Compound  Space group  System  Method  Intragranular κ_lat along the a axis (grain size 100 nm) [W/mK]  Lattice thermal conductivity κ_L of an individual 100 nm crystallite along the b axis [W/mK]  Lattice thermal conductivity along the c axis within a single 100 nm grain [W/mK]
Ba3MgPtO6  R-3c  at 300 K  DFT (r2SCAN)  2.8  2.8  4.8
LiBaBi  P63/mmc, no. 194  temp. 600 K  r²SCAN+rVV10  1.1  1.1  0.94
Ca2Ni3O8  C2/m  at 600 K  r²SCAN+U  4.8  7.2  7.7
CaSn2F6  C2/c, no. 15  temp. 300 K  DFT (r2SCAN)  1.3  1.1  1.3
TlFe3(SO4)2(OH)6  R-3m, no. 166  temp. 300 K  r²SCAN+U  1.6  1.6  1.2
wadeite-type Rb2SnSi3O9  -  temp. 600 K  DFT (r2SCAN)  1.3  1.3  1.6
NaLaCoWO6  P21, no. 4  temp. 300 K  r²SCAN+U  2.3  2.4  1.8
Sm2SnS5  Pbam, no. 55  temp. 300 K  DFT (r2SCAN)  1.7  2.3  3.4